Computed values

hydroxylated monoclinic HfO2(-111), with 2.3 terminal OH and 2.3 bridging OH per nm², reaction MoO2Cl2 → MoO2Cl* + Cl* at a full inhibitor layer of (dimethylamino)trimethylsilane (bound by SiMe3(NMe2) + H* → SiC3H9* + C2H7N; 3.1 per nm²), 1.31 nm² cell
functional: optB88-vdW//r2SCAN+rVV10
remark: not checked against measurements; the top may be a constrained point on the way into the layer; the top of the way in, as none of the reaction's own was located
energy of the transition state with respect to the separated reactants: 0.39 eV

bare TiN(100), reaction Ru(tmm)(CO)3 → Ru(tmm)(CO)2* + CO* (Ru(tmm)(CO)3 = tricarbonyl(trimethylenemethane)ruthenium) at a full inhibitor layer of diethyl sulfide (bound by Et2S → C2H5S* + C2H5*; 2.2 per nm²), less one molecule per cell,, 1.78 nm² cell
functional: rev-vdW-DF2//r2SCAN+rVV10
remark: not checked against measurements; from a constrained structure, not a true saddle
energy of the transition state with respect to the separated reactants: -0.30 eV
reaction barrier from the adsorbed state: 0.59 eV
ETS(inhibited) − ETS(uninhibited), each at its best site: 0.00 eV

amorphous SiO2 with 4.1 OH/nm², reaction [C7H5O2]* + HfCl4 → Cl* + [C7H5O2]HfCl3 at a full inhibitor layer of benzoic acid (bound by PhCOOH + OH* → C7H5O2* + H2O; 3.4 per nm²), A = 1.45 nm² per cell
functional: HSE06-D3(BJ)//r2SCAN+rVV10
remark: not checked against measurements; an unconfirmed saddle; one patch of a glass that a learned potential made; the slab has a lower form
energy of the transition state with respect to the separated reactants: 0.22 eV
reaction barrier from the adsorbed state: 1.28 eV

clean (111) facet of Cu, reaction Ru(EtCp)(dmpd) → C14H19Ru* + H* (by C-H scission; Ru(EtCp)(dmpd) = (2,4-dimethylpentadienyl)(ethylcyclopentadienyl)ruthenium) at a full inhibitor layer of acetylacetone (enol) (bound by Hacac → C5H7O2* + ½ H2; 2.7 per nm²), A = 1.48 nm² per cell
functional: rev-vdW-DF2//r2SCAN+rVV10
remark: not checked against measurements; an unconfirmed saddle; the inhibitors move aside, over an unknown barrier
energy of the transition state with respect to the separated reactants: 1.84 eV
reaction barrier from the adsorbed state: 2.41 eV
ETS(inhibited) − ETS(uninhibited), each at its best site: 1.51 eV

Ru(0001), with a quarter layer of O in hcp hollows (2×2), reaction [C6H5N]* + Hf(NMe2)4 → NMe2* + [C6H5N]Hf(NMe2)3 (Hf(NMe2)4 = tetrakis(dimethylamido)hafnium) at a full inhibitor layer of aniline (bound by aniline → C6H6N* + ½ H2; 4.0 per nm²), less one molecule per cell,, 1.76 nm² cell
functional: rev-vdW-DF2//r2SCAN+rVV10
remark: not checked against measurements; the top may be a constrained point on the way into the layer
energy of the transition state with respect to the separated reactants: 1.76 eV
reaction barrier from the adsorbed state: 2.66 eV

clean (110) facet of W, reaction Mo(cht)(CO)3 → C10H7MoO3* + H* (by C-H scission; Mo(cht)(CO)3 = tricarbonyl(cycloheptatriene)molybdenum) at a full inhibitor layer of butanal (bound by butanal → C4H7O* + ½ H2; 4.0 per nm²), less one molecule per cell,, A = 1.48 nm² per cell
functional: rev-vdW-DF2//r2SCAN+rVV10
remark: not checked against measurements; the inhibitors move aside, over an unknown barrier
energy of the transition state with respect to the separated reactants: 0.19 eV
reaction barrier from the adsorbed state: 2.73 eV
ETS(inhibited) − ETS(uninhibited), each at its best site: 5.44 eV